Calculated properties

1. parallel bilayer of H-WTe2 on ZrS2 in AbC CaC stacking, stacking sequence read from the bottom up, capital letters denote anions, lattice-matched by strain: r2SCAN+rVV10 (remark: not checked against measurements; rough, as the gap is nearly or fully closed) energy relative to AbC AbA stacking 81.31 meV per unit cell, interlayer distance between facing atomic planes 3.847 Å, electrostatic potential difference (vacuum above minus vacuum below) 454.0 mV